Simulation summary

TaWSe3Te (P3m1, #156) by rSCAN → density of states within about 0.2 eV of the Fermi level 0.490 states/eV per atom